{"compound": "interface diffusion of Mg along the Rh(111)‖3C-SiC(111) coincidence interface (Si-terminated 3C-SiC)", "system": "matched at 4:3 surface cells, rotated by 30°, SiC strained by 0.7% and 0.7%", "method": "DFT (PBEsol)", "remark": "the same calculation in r2SCAN missed its lab check; an idealized interface", "total activation energy for diffusion along [1̄01] [eV]": 3.54, "total activation energy for diffusion along [12̄1] [eV]": 3.54, "activation energy difference relative to bulk diffusion, along the easiest direction [eV]": -0.38, "lowest grain-boundary diffusion activation energy relative to bulk, including the segregation energy [eV]": -0.68}
{"compound": "GaN(101̄0) with all outermost Ga and N atoms singly capped by F and H respectively", "system": "etch step *GaF + *NH + HF(g) + H2O(g) → *GaF-F + *NH-H + H2O(g) (HF splitting its H-F bond over GaF and NH, with H2O as the proton's relay), 0.99 nm² cell", "method": "r2SCAN+rVV10", "E_HOMO (slab, before reaction, vs. vacuum) [eV]": -8.09, "position of the slab's lowest empty level prior to reaction, with the vacuum level set to zero [eV]": -5.19, "slab HOMO energy vs. vacuum after reaction, with any gas-phase product removed [eV]": -8.35, "E_LUMO of the reacted slab (E_vac = 0, any gas product removed) [eV]": -5.45}
{"compound": "zinc blende GaN co-doped with 12.5% Li and 25% Hf on the cation sites", "system": "stress-free, one quasi-random Ga30Hf12Li6N48 cell", "method": "DFT (PBEsol)", "remark": "not checked against measurements", "a-axis length [Å]": 4.618}
{"compound": "gaseous H2S2", "system": "name: disulfane", "method": "binary-encounter-Bethe (BEB) theory on G0W0 levels//ωB97X-D3(BJ)", "remark": "not checked against measurements", "electron-impact total ionization cross section (TICS) at 100 eV [Å²]": 7.89, "electron-impact total ionization cross section (TICS) at 200 eV [Å²]": 5.86, "electron-impact total ionization cross section (TICS) at 500 eV [Å²]": 3.26, "electron-impact total ionization cross section (TICS) at 1000 eV [Å²]": 1.93}
{"compound": "tetragonal TiSrO₃", "space_group": "I4/mcm", "system": "substitutional Co on the Ti site, net spin 2 μB at charge +1 and 1 μB at charge 0", "method": "HISS", "remark": "the same atoms are lower as another defect; the spin is unsure; depends on the cell's size; may include a distortion of the host itself; such barriers missed their lab check, and real ones can be far lower", "Eb (Marcus), electron capture, q = +1 [eV]": 1.93, "classical activation energy for hole capture at charge 0, from the CC diagram [eV]": 0.06, "nonradiative hole capture barrier in the Marcus approximation, charge state 0 before capture [eV]": 0.06}
{"compound": "180° domain wall on (010) in ferroelectric orthorhombic Pca2_1 Hf₀.₅Zr₀.₅O₂ with Al substituted for Hf at the wall", "system": "with the tetragonal pattern kept and the polar layers in register, cations ordered in planes that alternate along c, at -1% biaxial strain across the polar axis, charge -1, defect at (0, 0, 0) of the non-polar parent's cell, one defect per 53 Å² of wall", "method": "r2SCAN+rVV10", "distance from Al to its nearest bonded neighbour at the lowest-energy domain-wall site [Å]": 1.83, "Al Bader charge at the energetically favored wall site [e]": 2.59, "shortest bond distance around Al in the more stable domain [Å]": 1.84, "Bader charge of Al in its preferred domain [e]": 2.59}
{"compound": "theta-Al₂O₃", "system": "defect pair of substitutional N on the O site and an O vacancy, charge 0, spin 1/2, on the O site with 3 Al at a mean 1.83 Å and the O site with 4 Al at a mean 1.93 Å, about Cs symmetry", "method": "HSE06 hybrid DFT", "remark": "this charge is never the stable one", "total aluminum spin population [electrons]": 0.69, "total nitrogen spin population [electrons]": 0.04, "total oxygen spin population [electrons]": 0.27}
{"compound": "MgO", "space_group": "Fm-3m", "system": "interstitial Zn, neutral, 1e20 defects/cm³, 300 K, relaxation-time approximation", "method": "PBEsol (partly with r2SCAN force constants) + T-matrix and Boltzmann transport", "remark": "the same calculation in r2SCAN missed its lab check", "50% accumulation frequency of the lattice thermal conductivity [THz]": 5.7, "phonon mean free path ℓ at which the normalised accumulated κ is 50% [nm]": 18}
{"compound": "beta-Si₃N₄", "system": "defect pair of substitutional B on the Si site and substitutional Ge on the Si site, charge 0, spin 1/2, about Cs symmetry, nucleus: Si with 4 N at 1.73 to 1.76 Å, 3.22 Å from the atom with the most spin, mean of 2 alike", "method": "r2SCAN on HSE06 geometries", "Voronoi atomic spin population ρ [electrons]": 0.000}
{"compound": "cassiterite (SnO₂)", "system": "substitutional Fe on the Sn site, in its lowest form at each charge", "method": "HSE06 hybrid DFT", "remark": "the supercell may bias an open shell's anisotropy; not checked against measurements", "ε(+1/0) − E_VBM at ΔV/V = -1.5% (hydrostatic) [eV]": 0.697, "ε(+1/0) − E_VBM at ΔV/V = +1.5% (hydrostatic) [eV]": 0.526, "CTL (+1/0) referenced to the valence band edge, +2% in-plane biaxial strain on (001) [eV]": 0.391, "thermodynamic transition level ε(+1/0) relative to the valence band maximum, uniaxial stress along [100] giving -1% strain [eV]": 0.637, "thermodynamic transition level ε(+1/0) relative to the valence band maximum, uniaxial stress along [100] giving +1% strain [eV]": 0.586}
{"compound": "non-crystalline In–Ga–Zn oxide with [In]:[Ga]:[Zn] = 3:2:1", "system": "O atom (bonded to 2 In and 1 Ga; 3.35 Å from the defect) at an O vacancy holding one H (charge +1; as H on metal; the missing O was bonded to 1 In and 2 Ga; nearest metals Ga at 1.7 Å, Ga at 2.1 Å, In at 2.5 Å, Ga at 3.0 Å and Zn at 3.6 Å)", "method": "r2SCAN meta-GGA", "remark": "not checked against measurements; a learned potential made the glass; without the cell's charged background, about 0.2 eV higher per unit of positive charge; with the core hole its sign may differ", "initial-state O 1s core-level binding energy shift relative to the O average in the defect-free film [eV]": 0.07, "initial-state O 1s core-level shift (CLS) from the same atom's binding energy in the pristine structure [eV]": -0.11}
{"compound": "α-quartz GeO2", "space_group": "P3121", "system": "Pd on Ge's site, in the growth that favours it most, with chemical potentials relative to the elements of -0.08 eV for Pd and -3.08 eV for Ge", "method": "r2SCAN with HSE06 band edges", "remark": "not checked against measurements", "formation energy at the VBM for charge state +2 [eV]": 1.42, "formation energy at the VBM for charge state +1 [eV]": 2.54, "formation energy at the VBM for charge state 0 [eV]": 4.19, "formation energy at the VBM for charge state -1 [eV]": 7.37, "formation energy at the VBM for charge state -2 [eV]": 12.19, "defect formation energy with EF halfway between the VBM and CBM [eV]": 4.19}